Calculated properties

r2SCAN + SOC predicts that Ba2PbTe3 (Immm) has a spin splitting ΔEVB of 0.00 meV, a coefficient α of the SOC-induced valence-band spin splitting of 0.00 eV Å, a spin-orbit-induced spin splitting in the conduction band of 0.00 meV and a spin-splitting coefficient α for conduction electrons of 0.00 eV Å.

r2SCAN + SOC gives Ba2RhTeO6 (R-3m) a spin splitting ΔEVB of 0.00 meV, a coefficient α of the SOC-induced valence-band spin splitting of 0.00 eV Å, a spin-orbit-induced spin splitting in the conduction band of 0.00 meV and a spin-splitting coefficient α for conduction electrons of 0.00 eV Å.